First-principles data

Calculations on BaO3Tc (Pm-3m) with r²SCAN yield a highest magnetic moment on any atom of 1.50 μ_B, a volume magnetization μ0M of 0.00 T and an energetic preference for ferromagnetism over the lowest-lying alternative ordering of -412.2 meV per magnetic atom. Calculations on Ti3Mn4Al (Im-3m) with r²SCAN yield a highest magnetic moment on any atom of 2.22 μ_B, a volume magnetization μ0M of 0.53 T and a magnitude of the spin polarization at the Fermi level of 71 %.